Computed values

Crystal	Symmetry	Case	Method	Theoretical smallest direct gap [eV]
PdPtSe₄	P2₁/c	-1% biaxial strain in the (010) plane	HSE06@PBE	1.255